Compound & Functional & Remark & Result \\
\hline
ZrSiS (001) (P4/nmm) on CsHgF3 (100) (Pm-3m) & r2SCAN+rVV10 with HSE06 band edges & this method failed a lab check: a barrier's change between two metals on one substrate & n-type SBH 0.11 eV; p-type SBH 2.22 eV \\
InGaP2 (001)/Pt2Ga3 interface & r2SCAN with HSE06 band edges & this method failed its lab check & n-type SBH 0.91 eV; p-type SBH 0.83 eV \\
Cd (10-10)/1L InSe contact & r2SCAN+rVV10 with HSE06 band edges & this method failed a lab check: a barrier's change between two contacts, against spectra & n-type SBH 0.159 eV; p-type SBH 2.253 eV \\
InP (110)/VSb2 interface & r2SCAN with HSE06 band edges & this method failed its lab check & n-type SBH 0.32 eV; p-type SBH 1.02 eV \\
P-3m1 Sb2Te(0001) on Fd-3m Si(111) & r2SCAN+rVV10 with HSE06 band edges & this method failed a lab check: a barrier's change between two metals on one substrate & n-type SBH 0.63 eV; p-type SBH 0.48 eV \\
NiTe2 (0001) (P-3m1) on GaAs (111)B (F-43m) & r2SCAN+rVV10 with HSE06 band edges & this method failed a lab check: a barrier's change between two metals on one substrate & n-type SBH 1.15 eV; p-type SBH 0.16 eV \\
Ga2AsSb (001)/ScIn3 interface & r2SCAN with HSE06 band edges & this method failed its lab check & n-type SBH -0.18 eV; p-type SBH 0.59 eV \\
Ni2Si on Si(001), with segregated Ga & r2SCAN with HSE06 band edges & this method failed its lab check & n-type SBH 0.64 eV; p-type SBH 0.48 eV \\
CdZnTe2 (001)/Ga interface & r2SCAN with HSE06 band edges & this method failed a lab check: a barrier's change between two contacts on one III–V crystal; this method failed a lab check: a barrier's change between two nitrides or other such compounds on Si or Ge & n-type SBH 0.52 eV; p-type SBH 0.96 eV \\
TaB2 on InAlAs2(110) & r2SCAN with HSE06 band edges & this method failed a lab check: a barrier's change between two contacts on one III–V crystal; this method failed a lab check: a barrier's change between two nitrides or other such compounds on Si or Ge & n-type SBH 0.28 eV; p-type SBH 1.08 eV \\
CuAl (11-2) (C2/m) on HfSiO4 (101) (I41/amd) & r2SCAN+rVV10 with HSE06 band edges & this method failed a lab check: a barrier's change between two metals on one substrate & n-type SBH 2.58 eV; p-type SBH 4.71 eV \\
CeO2 (111) (fluorite type)/Tl (0001) interface & r2SCAN+rVV10 with HSE06 band edges & - & n-type SBH 0.85 eV \\
α-Ga2O3 (0001)/La3Sn7 interface & r2SCAN with HSE06 band edges & this method failed its lab check & n-type SBH 0.08 eV; p-type SBH 4.55 eV \\
Ga2AsSb (110)/K interface & r2SCAN with HSE06 band edges & this method failed a lab check: a barrier's change between two contacts on one III–V crystal; this method failed a lab check: a barrier's change between two nitrides or other such compounds on Si or Ge & n-type SBH 0.03 eV; p-type SBH 0.39 eV \\
TiZn2 on 4H-SiC(0001) & r2SCAN with HSE06 band edges & this method failed its lab check & n-type SBH 0.95 eV; p-type SBH 2.19 eV \\
c-BN (001)/Ni interface & r2SCAN with HSE06 band edges & this method failed its lab check & n-type SBH 3.64 eV; p-type SBH 2.14 eV \\